SrNi2Ge (space group R-3m), (11-20) surface, 8.2 Å film; MS-B86bl; N(E) within ~0.2 eV of E$_{F}$: 0.769 states/eV per atom
tetragonal ordered Hf$_{1.5}$Zr$_{0.5}$Pd (space group P4mm), (110)-oriented surface, 4.6 Å film; r2SCAN; N(E) within ~0.2 eV of E$_{F}$: 1.037 states/eV per atom
rhombohedral VMo$_{4}$ intermetallic (space group R$\bar{3}$m), (0001)-oriented surface, 4.5 Å film; r2SCAN+SOC; N(E) within ~0.2 eV of E$_{F}$: 1.234 states/eV per atom
monoclinic barium zinc phosphide BaZnP (space group C2/m); r2SCAN+SOC; N(E) within ~0.2 eV of E$_{F}$: 0.211 states/eV per atom
tetragonal WRhPtNi intermetallic (space group I$\bar{4}$m2), (100)-oriented surface, 3.8 Å film; r2SCAN; N(E) within ~0.2 eV of E$_{F}$: 1.112 states/eV per atom
Ti2Ru (space group Cmcm); r2SCAN-L; N(E) within ~0.2 eV of E$_{F}$: 0.786 states/eV per atom
Hf4RhIn (space group P4/mmm); OFR2; N(E) within ~0.2 eV of E$_{F}$: 0.662 states/eV per atom
trigonal Sc$_{3}$GeS$_{2}$ (space group P$\bar{3}$m1), (11$\bar{2}$0)-oriented surface, 7.4 Å film; PBEsol; N(E) within ~0.2 eV of E$_{F}$: 0.550 states/eV per atom